{"compound": "O_3≡Si• defect near the interface of SiO2 on the polar faces of 4H-SiC", "system": "4.6 Å into the amorphous SiO2 from interface 1, the Si face, (0001), of 4H-SiC against SiO2, total charge +1, reaction: Si-H → bare Si + H on a nearby anion", "method": "HISS", "remark": "one path at one site in one model; the products have a lower arrangement; the same calculation in HSE06 missed its lab check", "energy of the final state relative to the neutral passivated site alone and a hole at the valence edge of 4H-SiC [eV]": 1.69}